First-principles data

Ca5Ta4O15 (P-3c1, No. 165)
functional: r²SCAN
electron polaron level depth (E_CBM − ε_pol): 1.33 eV
EST (electron): 0.47 eV
self-trapping energy of a metal- or metalloid-centered electron polaron: 0.47 eV

NaBa3VO6 (R-3c, No. 167)
functional: r²SCAN
electron polaron level depth (E_CBM − ε_pol): 1.32 eV
EST (electron): 0.53 eV